crystal	system	method	remark	nuclear quadrupole interaction constant C_Q(¹¹⁵In) [MHz]
InGaZnO4 (amorphous, low density, 4.75 g/cm³)	In atom (bonded to 4 O and 1 H; to 5 O without the defect; 2.21 Å from the defect) at an O vacancy holding one H (charge -1; as H on metal; the missing O was bonded to 2 In and 1 Ga; nearest metals Ga at 1.6 Å, In at 2.3 Å, Ga at 3.3 Å, In at 3.6 Å and In at 3.7 Å)	HSE06 on r2SCAN geometries	such values missed their lab check, which had only other elements; a learned potential made the glass; metals trap two of the electrons, and in HSE06 such forms are almost never as stable as charge +1	-268
In-Ga-Zn oxide (amorphous, 3:1:1 metal atomic ratio)	In atom (bonded to 7 O at 2.06 to 2.44 Å), sample 1, generated by quenching, no defect introduced	LAK on r2SCAN geometries	such values missed their lab check, which had only other elements; a learned potential made the glass	-338